Calculated properties

Co6 Ir1 Ta1 [P4/mmm] was studied in SOGGA, where its net magnetization equals 0.5 Bohr magnetons per atom.
Co1 Mn2 Pt5 [P3m1] ((0001) plane strained biaxially by +1.5%) was studied in r²SCAN, where its density of states within about 0.2 eV of the Fermi energy equals 0.651 states/eV per atom, its spin polarisation near the Fermi level equals 11.94 % and its maximum spin magnetic moment on a single atom equals 4.007 μ_B.
C10H34N4Li2O22P4 [P-1] was studied in r2SCAN+D3(BJ), where its crystallographic density Dx equals 1.825 g/cm3, its average nearest-neighbor distance equals 1.139 Å, its lattice parameter b equals 6.625 Å, its c lattice constant equals 15.50 Å and its average nearest-neighbor distance at the 5-coordinate Li site equals 2.093 Å.
Cu1 Mo1 [Pm-3m] was studied in optB88-vdW (remark: doubtful: it includes the strain energy of another functional's geometry), where its formation energy from the elements equals 0.5 eV atom⁻¹.
Ba2 Mg1 O6 S1 [Fm-3m] was studied in GGA-PBEsol (remark: without LO-TO splitting), where its highest Γ-point phonon frequency equals 679 cm-1.
Within GGA-PBEsol, Cu2 Mn1 O6 Te1 [R3] is found to have a mean atomic volume of 10 Å3/atom.
Pb7 Se8 Sn1 [Fm-3m] was studied in MACE-MPA-0 (machine-learned potential), where its polycrystalline longitudinal sound velocity equals 3.087 km s⁻¹, its vt (polycrystal) equals 1.683 km s⁻¹ and its elastic Debye temperature θD equals 180.0 K.
Within sX-LDA, Bi2 Fe1 O6 Sr1 [R3] (up-up-down spin configuration) is found to have a net magnetization of 0.1 Bohr magnetons per atom.
Within r²SCAN, As2 Ce1 Co1 Ni1 [P4/nmm] (-3.6% axial strain in the [110] direction) is found to have a mean atomic volume of 16 Å3/atom.
Within GGA-PBEsol, KReF6 [Fm-3m] (+3% uniaxial strain along [110]) is found to have a net magnetization of 0.2 Bohr magnetons per atom.
Within GGA-PBEsol, Bi2 Nb1 Rb1 Se6 [C2/m] is found to have an average nearest-neighbor distance at the 7-coordinate Rb site of 3.517 Å.
Cr1 Ge2 [P6222] was studied in AM05 (remark: doubtful: the gap is so narrow that the bands may be inverted), where its reciprocal of the direction-averaged inverse hole effective mass equals 1.127 m₀.